Calculated properties

Calculations on polar orthorhombic (Pca21) Hf0.5Zr0.5O2 with Y on 3.12% of the cation sites and Ta on 3.12% of the cation sites (stress-free, one quasi-random Hf15Zr15YTaO64 cell, lowest unconstrained path found for polarization reversal in 32 formula units) with HSE06 on r²SCAN+rVV10 geometries (remark: not checked against measurements) yield a switching barrier of 50.7 meV per formula unit. Calculations on polar o-Hf0.5Zr0.5O2 with 6.25% of the cations replaced by Ce ((001) film with εxx = εyy = +1% in the film plane, one Hf15Zr15Ce2O64 SQS supercell, all polar units switched together via the tetragonal phase) with r²SCAN+rVV10 (remark: not checked against measurements; the tetragonal structure is no minimum here, so the path may pass by others) yield a switching barrier of 54.4 meV per formula unit, an energy of the reversed state relative to the start, with the dopants left in place of 3.0 meV per formula unit and a spontaneous polarization (half the charge switched along c) of 47.9 μC/cm². Calculations on polar orthorhombic (Pca21) HfO2 ((011) film at 0% biaxial strain, uniform polarization reversal with the polar and spacer layers swapping roles) with r²SCAN+rVV10 (remark: not checked against measurements) yield a switching barrier of 87.6 meV per formula unit, a spontaneous polarization (half the charge switched along c) of 53.9 μC/cm² and a spontaneous polarization (normal to the film) of 38.0 μC/cm². Calculations on La-doped ferroelectric ZrO2 (Pca21, 6.25% cation substitution, 1.56% of O sites vacant for charge compensation) with dopants filling adjacent (001) cation planes one after another (mechanically free Zr30La2O63 cell, single-domain switching by way of Pbcm, oxygen traversing the cation layers) with LDA (remark: not checked against measurements) yield a switching barrier of 112.7 meV per formula unit, an energy of the reversed state relative to the start, with the dopants left in place of -1.0 meV per formula unit and a spontaneous polarization (half the charge switched along c) of 61.6 μC/cm². Calculations on polar orthorhombic (Pca21) Hf0.5Zr0.5O2 with Si on 6.25% of the cation sites ((111) film at 0% biaxial strain, one quasi-random Hf15Zr15Si2O64 cell, lowest unconstrained path found for polarization reversal in 32 formula units) with r²SCAN (remark: not checked against measurements; may be too low) yield a switching barrier of 6.4 meV per formula unit. Calculations on polar orthorhombic (Pca21) ZrO2 with Lu on 6.25% of the cation sites and Ta on 6.25% of the cation sites (stress-free, one quasi-random Zr28Lu2Ta2O64 cell, uniform polarization reversal with the polar and spacer layers swapping roles) with GGA-PBEsol (remark: not checked against measurements; another path to the same state is lower) yield a switching barrier of 97.1 meV per formula unit. Calculations on wurtzite-structure AlN with an overall cation-site In fraction of 25% and the dopants filling adjacent cation layers along c in turn (zero stress, Al36In12N48 supercell, lowest-energy unconstrained polarization switching path found for 48 formula units) with HSE06 on r²SCAN+rVV10 geometries (remark: not checked against measurements) yield a switching barrier of 90.3 meV per formula unit. With LDA, we obtain for Gd/Ta co-substituted Pca2₁ Hf0.5Zr0.5O2 (Gd on 6.25% of cation sites, Ta on 6.25% of cation sites) (σ = 0, Hf14Zr14Gd2Ta2O64 SQS (one configuration), homogeneous P reversal through Pbcm, O anions traversing the metal planes) (remark: not checked against measurements) a switching barrier of 140.6 meV per formula unit, an energy of the reversed state relative to the start, with the dopants left in place of 0.2 meV per formula unit and a spontaneous polarization (half the charge switched along c) of 66.7 μC/cm². With LDA, we obtain for wurtzite GaN with B on 8.33% of the cation sites (stress-free, one quasi-random Ga44B4N48 cell, lowest unconstrained path found for polarization reversal in 48 formula units) (remark: not checked against measurements) a switching barrier of 118.1 meV per formula unit. Calculations on polar orthorhombic (Pca21) Hf0.5Zr0.5O2 with Ni on 6.25% of the cation sites and compensating vacancies on 3.12% of the O sites (stress-free, one quasi-random Hf15Zr15Ni2O62 cell, lowest unconstrained path found for polarization reversal in 32 formula units) with GGA-PBEsol (remark: not checked against measurements; a structure wasn't relaxed in its final electronic state; an electronic state is unsure) yield a switching barrier of 22.1 meV per formula unit. With HSE06 on r²SCAN+rVV10 geometries, we obtain for polar orthorhombic (Pca21) Hf0.5Zr0.5O2 with uncompensated vacancies on 1.56% of the O sites (stress-free, one quasi-random Hf16Zr16O63 cell, uniform polarization reversal with oxygen crossing the cation planes, through Pbcm) (remark: not checked against measurements) a switching barrier of 173.0 meV per formula unit. Calculations on polar orthorhombic (Pca21) HfO2 with Ce on 6.25% of the cation sites ((001) film at -2% biaxial strain, one quasi-random Hf30Ce2O64 cell, uniform polarization reversal with the polar and spacer layers swapping roles) with LDA (remark: not checked against measurements) yield a switching barrier of 61.2 meV per formula unit, an energy of the reversed state relative to the start, with the dopants left in place of 0.0 meV per formula unit and a spontaneous polarization (half the charge switched along c) of 58.8 μC/cm². Calculations on La/Nb co-substituted Pca2₁ HfO2 (La on 6.25% of cation sites, Nb on 6.25% of cation sites) (stress-free cell, one SQS of composition Hf28La2Nb2O64, uniform +P to -P reversal, polar ↔ spacer layers) with HSE06 on r²SCAN+rVV10 geometries (remark: not checked against measurements; may be too low, as this method's own top may lie elsewhere; another path to the same state is lower) yield a switching barrier of 24.9 meV per formula unit. Calculations on polar orthorhombic (Pca21) Hf0.5Zr0.5O2 with Al on 3.12% of the cation sites, Y on 3.12% of the cation sites and compensating vacancies on 1.56% of the O sites (stress-free, one quasi-random Hf15Zr15AlYO63 cell, lowest unconstrained path found for polarization reversal in 32 formula units) with LDA (remark: not checked against measurements) yield a switching barrier of 13.4 meV per formula unit. With HSE06 on r²SCAN+rVV10 geometries, we obtain for Pca21-phase Hf0.5Zr0.5O2 with scandium on 6.25% of its cation sites, 1.56% of its O sites vacant to compensate and a further 3.12% vacant without compensation (0 GPa, one Hf15Zr15Sc2O61 quasirandom supercell, lowest of the unconstrained ferroelectric switching paths found, 32 formula units) (remark: not checked against measurements; its saddle is one of uniform reversal; a path that begins at a vacancy wasn't tried) a switching barrier of 42.0 meV per formula unit. Calculations on ferroelectric orthorhombic (Pca2_1) ZrO2 with 4.69% uncompensated oxygen vacancies (per O site) (zero stress, Zr32O61 supercell, lowest-energy unconstrained polarization switching path found for 32 formula units) with HSE06 on r²SCAN+rVV10 geometries (remark: not checked against measurements; the saddle is unconfirmed; a path that begins at a vacancy wasn't tried) yield a switching barrier of 38.0 meV per formula unit. With HSE06 on r²SCAN+rVV10 geometries, we obtain for polar orthorhombic (Pca21) Hf0.5Zr0.5O2 with Y on 6.25% of the cation sites, Gd on 6.25% of the cation sites and compensating vacancies on 3.12% of the O sites (stress-free, one quasi-random Hf14Zr14Y2Gd2O62 cell, uniform polarization reversal with oxygen crossing the cation planes, through Pbcm) (remark: not checked against measurements) a switching barrier of 191.9 meV per formula unit. Calculations on polar o-Hf0.5Zr0.5O2 with 6.25% of the cations replaced by Ti (film orientation (001), biaxial strain -1%, one Hf15Zr15Ti2O64 SQS, switching path: uniform, via Pbcm, oxygen through the cation planes) with GGA-PBEsol (remark: not checked against measurements) yield a switching barrier of 133.6 meV per formula unit, an energy of the reversed state relative to the start, with the dopants left in place of 0.2 meV per formula unit and a spontaneous polarization (half the charge switched along c) of 66.4 μC/cm². With HSE06 on r²SCAN+rVV10 geometries, we obtain for Sc/Nb co-substituted Pca2₁ Hf0.5Zr0.5O2 (Sc on 12.5% of cation sites, Nb on 12.5% of cation sites) (stress-free cell, one SQS of composition Hf12Zr12Sc4Nb4O64, uniform +P to -P reversal, polar ↔ spacer layers) (remark: not checked against measurements; may be too low, as this method's own top may lie elsewhere; another path to the same state is lower) a switching barrier of 32.2 meV per formula unit. With r²SCAN, we obtain for polar orthorhombic (Pca21) ZrO2 with Si on 6.25% of the cation sites ((111) film at -1% biaxial strain, one quasi-random Zr30Si2O64 cell, uniform polarization reversal with oxygen crossing the cation planes, through Pbcm) (remark: not checked against measurements) a switching barrier of 162.2 meV per formula unit, an energy of the reversed state relative to the start, with the dopants left in place of -0.9 meV per formula unit and a spontaneous polarization (half the charge switched along c) of 81.2 μC/cm². With r²SCAN+rVV10, we obtain for polar orthorhombic (Pca21) Hf0.5Zr0.5O2 with Ca on 3.12% of the cation sites and compensating vacancies on 1.56% of the O sites (stress-free, one quasi-random Zr16Hf15CaO63 cell, uniform polarization reversal through the tetragonal structure) (remark: not checked against measurements) a switching barrier of 48.4 meV per formula unit, an energy of the reversed state relative to the start, with the dopants left in place of 17.3 meV per formula unit and a spontaneous polarization (half the charge switched along c) of 48.7 μC/cm². Calculations on Gd/Nb co-substituted Pca2₁ ZrO2 (Gd on 6.25% of cation sites, Nb on 6.25% of cation sites) (no applied stress, one quasirandom Zr28Gd2Nb2O64 supercell, single-domain homogeneous reversal by way of the T phase (P4_2/nmc)) with LDA (remark: not checked against measurements) yield a switching barrier of 28.0 meV per formula unit, an energy of the reversed state relative to the start, with the dopants left in place of -3.6 meV per formula unit and a spontaneous polarization (half the charge switched along c) of 55.9 μC/cm². Calculations on polar orthorhombic (Pca21) HfO2 with Lu on 12.5% of the cation sites and compensating vacancies on 3.12% of the O sites (0 GPa, one Hf28Lu4O62 quasirandom supercell, lowest of the unconstrained ferroelectric switching paths found, 32 formula units) with GGA-PBEsol (remark: not checked against measurements) yield a switching barrier of 31.3 meV per formula unit. With HSE06 on r²SCAN+rVV10 geometries, we obtain for lanthanum-doped wurtzite AlN, 25% of cation sites, column-ordered along the c direction (zero stress, Al36La12N48 supercell, lowest-energy unconstrained polarization switching path found for 48 formula units) (remark: not checked against measurements) a switching barrier of 61.7 meV per formula unit. Calculations on polar Pca2₁ Hf0.5Zr0.5O2 with cation-site Ta and anion-site N fractions of 6.25% and 3.12% respectively (0 GPa, one Hf15Zr15Ta2O62N2 quasirandom supercell, lowest of the unconstrained ferroelectric switching paths found, 32 formula units) with r²SCAN+rVV10 (remark: not checked against measurements) yield a switching barrier of 58.1 meV per formula unit. Calculations on polar orthorhombic (Pca21) ZrO2 with Sc on 6.25% of the cation sites and compensating vacancies on 1.56% of the O sites ((001) film at -2% biaxial strain, one quasi-random Zr30Sc2O63 cell, lowest unconstrained path found for polarization reversal in 32 formula units) with r²SCAN+rVV10 (remark: not checked against measurements; the path passes a structure below both polar states) yield a switching barrier of 26.1 meV per formula unit. Calculations on wurtzite Ga0.75Sc0.25N containing 12.5 at.% boron relative to total cations (stress-free, single Ga30Sc12B6N48 special quasirandom structure, collective polarization reversal through the hexagonal-BN-like intermediate) with r²SCAN (remark: not checked against measurements) yield a switching barrier of 257.2 meV per formula unit and an energy of the reversed state relative to the start, with the dopants left in place of 5.9 meV per formula unit. With LDA, we obtain for polar o-HfO2 with 50% of the cations replaced by Zr (no applied stress, one quasirandom Hf16Zr16O64 supercell, single-domain homogeneous reversal by way of the T phase (P4_2/nmc)) (remark: not checked against measurements) a switching barrier of 56.9 meV per formula unit, an energy of the reversed state relative to the start, with the dopants left in place of -0.1 meV per formula unit and a spontaneous polarization (half the charge switched along c) of 56.7 μC/cm². Calculations on polar orthorhombic (Pca21) ZrO2 ((111) film, -2% biaxial strain, homogeneous switching with exchange of the polar and spacer layers) with r²SCAN+rVV10 (remark: not checked against measurements) yield a switching barrier of 33.9 meV per formula unit, a spontaneous polarization (half the charge switched along c) of 58.1 μC/cm² and a spontaneous polarization (normal to the film) of 34.7 μC/cm². Calculations on wurtzite AlN containing 16.7 at.% ytterbium relative to total cations (0 GPa, one Al40Yb8N48 quasirandom supercell, lowest of the unconstrained ferroelectric switching paths found, 48 formula units) with HSE06 on r²SCAN+rVV10 geometries (remark: not checked against measurements) yield a switching barrier of 70.4 meV per formula unit. With HSE06 on r²SCAN+rVV10 geometries, we obtain for polar orthorhombic (Pca21) ZrO2 with Gd on 6.25% of the cation sites and compensating vacancies on 1.56% of the O sites ((111) film, εxx = εyy = 0%, single SQS cell (Zr30Gd2O63), lowest unconstrained switching pathway found, 32 f.u. switched) (remark: not checked against measurements) a switching barrier of 15.5 meV per formula unit. With r²SCAN, we obtain for polar orthorhombic (Pca21) HfO2 with 75% Zr on the cation sites, the dopants filling adjacent cation planes in turn, normal to the a axis (tetragonal-phase-mediated homogeneous ferroelectric switching, Zr24Hf8O64 supercell, zero external stress) (remark: not checked against measurements) a switching barrier of 50.1 meV per formula unit, an energy of the reversed state relative to the start, with the dopants left in place of 0.0 meV per formula unit and a spontaneous polarization (half the charge switched along c) of 52.0 μC/cm².